crystal; space group; system; theory; remark; result
cubic Al3Lu; Pm-3m, cubic; 0.2 at.% excess Lu; RPBE + transition-state theory with r²SCAN vibrations; "the same calculation in r2SCAN missed its lab check on diffusion in compounds; a lower path may exist"; "Arrhenius activation energy at 300 °C of the net-transport (not tracer) diffusivity of Lu 1.45 eV; log10 of the net-transport (not tracer) diffusivity of Lu in cm²/s at 100 °C -23.5; log10 of the net-transport (not tracer) diffusivity of Lu in cm²/s at 300 °C -16.7; log10 of the net-transport (not tracer) diffusivity of Lu in cm²/s at 400 °C -14.8"
orthorhombic LuSi; Cmcm, orthorhombic; stoichiometric crystal; r²SCAN + transition-state theory with r²SCAN vibrations; "this method missed its lab check on diffusion in compounds; a lower path may exist"; "Arrhenius activation energy at 300 °C of the net-transport (not tracer) diffusivity of Lu (along c) 4.40 eV; log10 of the net-transport (not tracer) diffusivity of Lu in cm²/s at 100 °C (along c) -60.0; log10 of the net-transport (not tracer) diffusivity of Lu in cm²/s at 300 °C (along c) -39.3; log10 of the net-transport (not tracer) diffusivity of Lu in cm²/s at 400 °C (along c) -33.6; prefactor of the net-transport (not tracer) diffusivity of Lu (along c) 0.2 cm²/s; activation volume of the net-transport (not tracer) diffusivity of Lu (along c) 1.25 atomic volumes"